compound  space group  system  theory  result
trigonal ZrVMo  #156  in the ZrNbMo lattice  r2SCAN  mean distance to the nearest neighbour 2.777 Å; mean distance from the V site to its 14 nearest neighbours 3.092 Å
Mg3PtZn2  P4/mmm  on the lattice of Mg3PtAu2  r2SCAN  mean distance to the nearest neighbour 2.777 Å; mean distance from the Zn site to its 14 nearest neighbours 3.010 Å